| formula | space group | case | method | remark | result |
|---|---|---|---|---|---|
| bare Ta(110) | - | surface Ta atom (bonded to 10 Ta, and to O of the adsorbate; level with the adsorbate-free surface's top heavy atom; one of 2 alike) beside reacted iPrOH (split into C3H7O (on Ta) and H (on Ta)), coverage 0.81 per nm² | RPBE ΔSCF on r2SCAN+rVV10 geometries | other products may be lower | core-level Ta 4f7/2 binding energy (from the Fermi level, calibrated to one measured line) 22.02 eV; core-level Ta 4f7/2 binding-energy shift (relative to the substrate's own line) 0.45 eV |
| copper (Cu) | Fm-3m | ordered alloy with rhodium at a site fraction x = 1/16 on the copper sublattice, neutral Cu15Rh cell of space group Im-3m, uniaxial tension along [110], other stress components relaxed | r2SCAN meta-GGA | - | volume change (at 10% tensile strain) 1.5 % |
| amorphous InGaZnO4 network | - | one Ar atom, solute at rest in its lowest-energy site in one amorphous cell, centred 1.12 Å from the nearest atom of the solute-free host, minimum solute–host separation r(Ar–O) = 2.69 Å | r2SCAN+rVV10 | a learned potential made the glass; bonds of the glass change | harmonic wavenumber of the guest with the glass held still (highest mode) 210 cm-1; harmonic wavenumber of the guest with the glass held still (2nd highest mode) 180 cm-1; harmonic wavenumber of the guest with the glass held still (3rd highest mode) 110 cm-1 |
| reaction CH3OH* → CH3* + OH* on Ru(0001) precovered with 2.9 tmm per nm² | - | 1.02 nm² cell, tmm: trimethylenemethane | rev-vdW-DF2 | this method missed its lab check on clean surfaces' barriers; a lower path, on which other bonds change too, may exist; only an estimate, as no saddle converged | activation barrier from the adsorbed reactant 1.86 eV; reverse activation barrier from the separately adsorbed products 2.40 eV; energy of the transition state relative to the gas-phase reactant 1.60 eV |
| La at an Zr site in a-ZrB2 | - | average over sites | r2SCAN meta-GGA | not checked against measurements; a learned potential made the glass | substitution energy (against bulk La and bulk Zr) 1.97 eV |
| SiH2(NHtBu)2 adsorbed on hydroxylated bixbyite In2O3(111), with 3.4 bridging OH per nm² | - | coverage 0.56 per nm², reacted: split into SiC8H21N2 (on O) and H (on O), 1 Si-H bond opened | rev-vdW-DF2//r2SCAN+rVV10 | not checked against measurements; electrons probably enter the slab's conduction band, so it's sensitive to the cell and method; other products may be lower | reactive adsorption energy from the gas (negative if exothermic) -2.42 eV |
| regular aluminum-oxygen bond near the interface of amorphous Al2O3 on amorphous SiO2 | - | 0.1 Å into the amorphous Al2O3 from interface 2, total charge 0, reaction: Al-O + H2 → Al-H + H-O | HSE06 hybrid DFT | one path at one site in one model; the bonds that change differ from those named; more than one step, with one saddle converged; not checked against measurements | energy of the transition state relative to the neutral site alone and H2 in the gas 2.35 eV |
| bare CoSi2(111), ending in a Si-Co-Si trilayer | - | ordered monolayer of the amine C6H7N (R-NH2 → RNH2*, R = phenyl), 4.1 molecules per nm², 2 per cell | rev-vdW-DF2 | this kind of calculation missed its lab check; such changes were mostly too negative; not every molecule is bonded to the surface | change in work function on coating -1.95 eV |
| gaseous Si(NH2)(NMe2) | - | name: amido(dimethylamido)silicon | G0W0@ωB97X-D3(BJ)//ωB97X-D3(BJ) | - | binding energy of occupied level 7 (counted from the highest, with levels of like energy grouped) 15.0 eV; binding energy of occupied level 8 (counted from the highest, with levels of like energy grouped) 15.7 eV; binding energy of occupied level 9 (counted from the highest, with levels of like energy grouped) 15.7 eV; binding energy of occupied level 10 (counted from the highest, with levels of like energy grouped) 17.1 eV |
| wurtzite GaN | P63mc | Al on Ga's site next to B on Ga's site, charge +1, spin 1/2, about Cs symmetry, nucleus: N with 1 Al at 1.89 Å and 3 Ga at 1.95 to 1.96 Å, 2.89 Å from the atom with the most spin | HSE06 hybrid DFT | - | net p spin on the atom (in its PAW sphere) 0.030 electrons |
| V_O defect in the interface region of a-ZrO2 on a-SiO2 | - | layer: amorphous ZrO2, distance from interface 2: 5.7 Å, bonded atoms: 3 Zr | HISS | one site in one model; shallow levels aren't counted; a lower structure may be missing | stable charge with the Fermi level at the VBM of amorphous ZrO2 2 e; stable charge with the Fermi level at the CBM of amorphous ZrO2 -2 e |
| the transition state of the gas-phase protolysis SiF3OCH3 + CH3OH → SiF2(OCH3)2 + HF | - | singlet path | ωB97X-D3(BJ) | - | Si-F distance (breaking bond) 2.00 Å; Si-F Mayer bond order (breaking bond) 0.53; H-O distance (breaking bond) 1.15 Å; H-O Mayer bond order (breaking bond) 0.53; Si-O distance (forming bond) 1.75 Å; Si-O Mayer bond order (forming bond) 0.84 |
| zinc-blende indium phosphide | - | In vacancy neighboring a P antisite on the In site, charge 0, spin 1/2, about Cs symmetry, nucleus: In with 4 P at 2.55 to 2.58 Å, 2.55 Å from the atom with the most spin, mean of 2 alike | DD-PBE0 on HSE06 geometries | a lower, rearranged state exists; the isotropic part lacks core polarization | isotropic ¹¹⁵In hyperfine coupling a -84.9 MHz; axial ¹¹⁵In hyperfine coupling b (A∥ = a + 2b) 3.00 MHz |
| reaction SiH4* → SiH3* + H* on Si-terminated IrSi(011) (axes b < a < c) precovered with 8.9 Cl per nm² | - | in-plane cell area 1.57 nm² | r2SCAN+rVV10//rev-vdW-DF2 | not checked against measurements | reaction energy (each species adsorbed separately) -2.09 eV |
| solid Gd(bipy)(hfac)3 | - | molecular crystal, space group P-1, 4 formula units per primitive cell, hypothetical packing copied from the Tb analogue, an ordered model of a disordered crystal | rev-vdW-DF2 | - | density 2.075 g/cm³ |
| oxygen-vacancy–hydrogen complex near the interface of o-HfO2(100) grown on a-SiO2 | - | at a depth of 0.3 Å in orthorhombic HfO2, measured from interface 1 | HSE06 hybrid DFT | one site in one model; includes a wider rearrangement of the stack; this method missed its lab check | transition level above valence band of orthorhombic HfO2 (+1/-1) 4.22 eV |
| tungsten mononitride (WN) | Pm-3m | Hf in an interstitial position | optB86b-vdW on r2SCAN geometries | not checked against measurements | solution energy (against bulk Hf) -1.53 eV |
| amorphous InGaZnO_x (In/Ga/Zn molar ratio 2/1/2) | - | Zn atom (bonded to 4 O and 1 H; to 5 O without the defect; 1.67 Å from the defect) at an O vacancy holding one H (charge -1; as H on metal; the missing O was bonded to 1 Ga and 3 Zn; nearest metals Zn at 1.7 Å, Ga at 2.1 Å, Zn at 2.5 Å, Zn at 2.8 Å and In at 2.8 Å) | r2SCAN meta-GGA | not checked against measurements; a learned potential made the glass; it may ionize in a larger cell; metals trap two of the electrons, and in HSE06 such forms are almost never as stable as charge +1; without the cell's charged background, about 0.2 eV higher per unit of positive charge; with the core hole its sign may differ | initial-state Zn 1s binding-energy shift (relative to its element's mean in the defect-free film) 0.47 eV; initial-state Zn 1s binding-energy shift (relative to the same atom without the defect) 0.70 eV |
| intermediate of the gas-phase ligand exchange NiCp(NO) + Al(CH3)3 → Ni(CH3)(NO) + Al(CH3)2Cp | - | spin multiplicity 1, containing both the breaking and the forming bonds | PBE0-D3(BJ)//ωB97X-D3(BJ) | not checked against measurements; spin-contaminated | enthalpy at 298 K relative to the separated reactants 5.6 kJ/mol |
| H_i defect in amorphous In-Ga-Zn oxide, cation ratio In:Ga:Zn = 1:1:2 | - | average of 6 sites surrounded by 2 Zn, Fermi energy at the CBM, chemical potential from ½H2 | HSE06 hybrid DFT | a learned potential made the glass; not checked against measurements | formation energy (charge -1, counting only the hydride at -1) 0.88 eV |
| P4̅m2 InAlP2 with C at 6.8×10²⁰ cm⁻³ on 3.12% of P sites | - | non-SOC calculation, ordered alloy host at its undoped r2SCAN lattice constants, periodic neutral impurity array | TASK on r2SCAN geometries | the same calculation in HSE06 missed its lab check | optical effective mass (undoped host with as many holes in jellium) 0.651 m_e; unscreened plasma energy (undoped host with as many holes in jellium) 1.20 eV |
| Ta2AlC (tantalum aluminum carbide) | P63/mmc | Fe diffusion by exchange with a vacancy, occupying the Al lattice site, associated with a missing Al atom | r2SCAN meta-GGA | this method missed its lab check | activation energy of diffusion at a fixed vacancy concentration 0.95 eV |
| zinc-blende SiGe | F-43m | vanadium in an interstitial position, an ordered alloy, charge +2, spin 3/2, about Td symmetry, nucleus: V with 4 Si at 2.51 Å and 6 Ge at 2.81 to 2.82 Å, part of the defect and with the most spin | HSE06 hybrid DFT | transition-metal guests' couplings missed their lab check; the orbital term is left out, and may be large | principal ⁵¹V hyperfine value (smallest in size) -68.8 MHz; principal ⁵¹V hyperfine value (middle in size) -68.8 MHz; principal ⁵¹V hyperfine value (largest in size) -68.8 MHz; core-polarization part of the isotropic ⁵¹V hyperfine coupling -196 MHz |
| hydroxyl-covered α-Al2O3(0001) surface bearing 15.3 bridging OH groups nm⁻² | - | reaction O-H* + (O)2BCl* → (O)3B* + HCl (later ligand exchange; following O-H* + BCl3 → O-BCl2* + HCl and then O-H* + O-BCl2* → (O)2BCl* + HCl; the grafted B is bonded to two O and one OH of the surface), A = 1.37 nm² per surface cell | RPBE//r2SCAN+rVV10 | r2SCAN+rVV10 missed its lab check on barriers | activation barrier 0.17 eV; reverse barrier (from the adsorbed products) 0.45 eV; overall barrier (largest rise from any state to a later one, desorption included) 0.17 eV |